Computed values

DD-PBE0 on HSE06 geometries predicts that the Ag_{Zn}–v_{Zn} complex in wurtzite zinc monoxide [P63mc] (charge 0, spin 1/2, about Cs symmetry, nucleus: Zn with 4 O at 1.96 to 1.98 Å, 4.39 Å from the atom with the most spin, mean of 2 alike) (remark: the sign means little, as η is near 1) has an eQV_zz/h (⁶⁷Zn) of -2.38 MHz.
LDA gives an anatase-phase TiO2/SnO2 superlattice with (001) interfaces (fully relaxed I41/amd cell, repeat of 2 + 1 cation layers) (remark: not checked against measurements) a theoretical band gap of 2.21 eV.